DFT results

## CaGa4Ti2 in I4/mmm, #139, neutral Ga self-interstitial, pure-element reservoirs, 28-atom supercell
r²SCAN+rVV10 results
energy of formation: 2.56 eV

## FeNiSb6 in C2/m, #12, neutral Sb-site vacancy (site 4 of 4), pure-element reservoirs, 32-atom supercell
PET-OMAD-S (machine-learned potential) results
energy of formation: 2.44 eV

## CNTaTi in R3m, #160, neutral B at an interstitial site, pure-element reservoirs, 28-atom supercell
rSCAN results
remark: doubtful: it includes the strain energy of another functional's geometry
energy of formation: 3.76 eV

## BaCaZnTe3 in Cmcm, neutral Ba-on-Ca antisite, 36-atom cell, from the pure elements
r²SCAN+D3(BJ)-ATM+SOC results
remark: doubtful: it includes the strain energy of another functional's geometry
energy of formation: 0.02 eV

## Au3Ba2GeSn4 in P-4m2, #115, neutral Ge-on-Sn antisite defect (site 1 of 3), pure-element reservoirs, 30-atom supercell
DFT-HSE06 results
remark: doubtful: it includes the strain energy of another functional's geometry
energy of formation: 0.46 eV

## HN2P in P212121, #19, neutral N-site vacancy (2-fold site), pure-element reservoirs, 32-atom supercell
MACE-MPA-0 (machine-learned potential) results
energy of formation: 2.44 eV

## Cd2S2SeZn in R3, #146, neutral Zn-site vacancy (next to 4 S), pure-element reservoirs, 48-atom supercell
DFT-PBEsol results
energy of formation: 3.73 eV

## BPd6Y2 in Fm-3m, #225, neutral Pd-on-Y antisite defect, pure-element reservoirs, 36-atom supercell
r²SCAN-L results
remark: doubtful: it includes the strain energy of another functional's geometry
energy of formation: 1.90 eV

## P2Rh5Y2 in P4/mmm, #123, neutral Y-site vacancy (16-fold site), pure-element reservoirs, 36-atom supercell
DFT-PBEsol results
energy of formation: 5.05 eV

## Co7Ni5 in Pmm2, #25, neutral Ni-site vacancy (next to 5 Co and 7 Ni), supercell of 36 atoms, under nickel-rich conditions
GAM results
remark: doubtful: it includes the strain energy of another functional's geometry
energy of formation: 2.25 eV

## GePtS2Se in C2/m, #12, neutral S-on-Ge antisite defect, pure-element reservoirs, 30-atom supercell
rVV10 results
energy of formation: 2.49 eV

## AsCu3S4 in P-43m, #215, neutral Zn at an interstitial site, pure-element reservoirs, 32-atom supercell
DFT-HSE06 results
remark: doubtful: it includes the strain energy of another functional's geometry
energy of formation: 0.53 eV

## Ca5InGa2 in Fmmm, neutral In interstitial, 32-atom cell, from the pure elements
DFT-HSE06 results
remark: doubtful: it includes the strain energy of another functional's geometry
energy of formation: 0.65 eV

## Cl6K2NaSb in R3, #146, neutral Sb-on-Cl antisite defect (site 1 of 2), pure-element reservoirs, 30-atom supercell
DFT-HSE06 results
energy of formation: 3.24 eV

## B2Ba2ClO6Yb in P21/m, #11, neutral B-site vacancy (site 1 of 2), pure-element reservoirs, 48-atom supercell
TM results
remark: doubtful: it includes the strain energy of another functional's geometry
energy of formation: 9.38 eV

## Ag2Ba2Sr in P4/mbm, #127, neutral Ba-on-Sr antisite defect, pure-element reservoirs, 30-atom supercell
BEEF-vdW results
remark: doubtful: it includes the strain energy of another functional's geometry
energy of formation: 0.09 eV